DFT results

(0001) face of beta-Si3N4 bearing 6.0 NH2 and 6.0 NH species per square nanometre, N atom (in a molecule with no bond to the surface; bonded to C and Mo; one of 2 alike) of intact adsorbed Mo(NtBu)2(NMe2)2, surface coverage 0.67 nm⁻²; r2SCAN on r2SCAN+rVV10 geometries; Bader charge of N (ground state) -1.19 e; Bader charge of N (with the core hole, counting its charge) -1.10 e; adsorbate's gain of Bader electrons with the core hole (which overstates the charge transfer) 0.06; range of the initial-state N 1s shifts over the like atoms (highest less lowest) 0.27 eV